{"compound": "Fe4As5O13", "space_group": "P-1", "method": "PBEsol", "remark": "not the ground state; doubtful: the cell isn't fully relaxed", "formation energy [eV per atom]": -1.19}
{"compound": "α-B2O3", "system": "started as P31", "method": "r2SCAN", "formation energy [eV per atom]": -2.57, "measured": "formation enthalpy = -1273.5 kJ/mol (hexagonal, 298 K)"}
{"compound": "AlNi", "space_group": "R-3m", "method": "r²SCAN-L", "remark": "doubtful: it includes the strain energy of another functional's geometry", "formation energy [eV per atom]": -0.42, "measured": "AlNi (Pm-3m): formation enthalpy = -118 kJ/mol (ordered)"}
{"compound": "ZnAl2GeO6", "space_group": "P-6m2", "method": "PBEsol", "formation energy [eV per atom]": -2.06}